193Ir Mössbauer spectroscopy of IrYCa (C2/m) was studied in r²SCAN, where its quadrupole splitting ΔEQ of Ir equals 2.33 mm/s, its electric field gradient Vzz at Ir equals 14.3 ×10²¹ V/m² and its η of the EFG at Ir equals 0.56.

Within r2SCAN with spin–orbit coupling, Mn2Ni4Zn2C (I4/mmm) is found to have an orbital magnetic moment of manganese with spins along c of 0.016 Bohr magnetons, an orbital magnetic moment of nickel with spins along c of 0.024 Bohr magnetons, an orbital magnetic moment of carbon with spins along c of 0.007 Bohr magnetons and a Mn orbital moment for magnetization along the a axis of 0.012 Bohr magnetons.

CuNi3 (P-6m2) was studied in r2SCAN with spin–orbit coupling, where its magnetic anisotropy energy density equals -0.37 MJ/m³ and its MAE equals -0.033 meV per magnetic atom.

TlIn2WF8 (C2/m) was studied in r2SCAN+U shifted to the HSE06 gap, where its index of refraction at 589 nm equals 1.47.

Pt2FeZr (P4/mmm) was studied in r2SCAN with spin–orbit coupling, where its orbital magnetic moment of zirconium with spins along c equals -0.009 Bohr magnetons, its orbital magnetic moment of iron with spins along c equals 0.065 Bohr magnetons, its orbital magnetic moment of platinum with spins along c equals 0.018 Bohr magnetons, its Zr orbital moment for magnetization along the a axis equals -0.017 Bohr magnetons and its Fe orbital moment for magnetization along the a axis equals 0.053 Bohr magnetons.

Within r²SCAN, Pt2MgBaSi2 (P-3m1) is found to have a daylight transmission at 10 nm thickness of 45 %.

Zn2Co3V (Cmmm) was studied in r2SCAN with spin–orbit coupling, where its magnetic anisotropy energy density equals 0.030 MJ/m³ and its MAE equals 0.0043 meV per magnetic atom.

Within HSE, vanadium on the tin site in Sn3Zn3Cu6Se4S8 (Cm) (Wyckoff position 2a (0.67, 0, 0.84)) is found to have a (0/−) charge transition level above the VBM of 0.19 eV and a (0/−) charge transition level below the CBM of 0.73 eV.

Cr3Co3Te2O16 (Cm) was studied in HSE, where its calculated energy gap equals 1.32 eV.

Within r2SCAN with spin–orbit coupling, MnV12Si3 (Pmmm) is found to have a magnetic anisotropy energy density of 0.014 MJ/m³ and a MAE of 0.018 meV per magnetic atom.

The neutral calcium vacancy (V_Ca) in MgCaGeO4 (Pnma) (Ca-rich regime) was studied in r²SCAN (remark: ends as Mg on Ca's site beside a vacancy of Mg), where its defect formation energy equals 11.13 eV.

Within r²SCAN, In3AuIr2Y3 (P-62m) is found to have an electric field gradient Vzz at Ir of 34.1 ×10²¹ V/m², a η of the EFG at Ir of 0.00, a size of the Ir NMR quadrupolar coupling CQ of 674 MHz and a highest NQR transition frequency for Ir of 337 MHz.

SnSr4P (P4/mmm) was studied in r²SCAN, where its formation energy relative to the convex hull equals 54 meV per atom, its energy of cohesion equals 3.16 eV atom⁻¹, its DOS at EF equals 0.19 per eV per atom, its γ_bare equals 2.70 mJ/(mol K²), its crystallographic density Dx equals 3.73 g cm⁻³ and its heat of formation with spin-orbit effects included equals -0.856 eV atom⁻¹.

Within r²SCAN, NaCl-type LiI is found to have a long-wavelength transverse optical (TO) phonon frequency of 125 1/cm. Experiment gives it a zone-centre TO phonon of 144 cm⁻¹ (NaCl structure).

IrMgSrO6 (P312) was studied in r²SCAN, where its electric field gradient Vzz at Ir equals -6.49 ×10²¹ V/m², its η of the EFG at Ir equals 0.00, its size of the Ir NMR quadrupolar coupling CQ equals 128 MHz and its highest NQR transition frequency for Ir equals 64.0 MHz.

F-43m CuBr(100) on P-4m2 InGaAs2(001) [zincblende (100)], fit 3 was studied in r2SCAN+rVV10 with HSE06 band edges (remark: not checked against measurements), where its band offset VBM(CuBr) − VBM(InGaAs2) equals -0.12 eV.